Formula, Space group, Theory, Remark, Result
trigonal Pb6SeTe5, P-3m1, MACE-MPA-0 (machine-learned potential), without LO-TO splitting, highest zone-center phonon 148 cm⁻¹
monoclinic Hf6Al2CN, C2/m, PET-OMAD-S (machine-learned potential), -, formation energy -0.84 eV per atom